Calculations on AlB2-type lutetium diboride with r²SCAN yield an E of 415 GPa. With r²SCAN, we obtain for BaUSb2N [P4/nmm] a density of 7.75 g cm⁻³, an energy relative to competing phases of 146 meV atom⁻¹, an atomisation energy per atom of 4.60 eV/atom and a DOS at E_F of 0.83 per eV per atom. With r2SCAN+rVV10, we obtain for Eu4P2O [I4/mmm] a mean atomic volume of 24.0 Å³/atom. With GGA-PBE, we obtain for EuMgSi [Pnma] a mean atomic volume of 23.7 Å³/atom.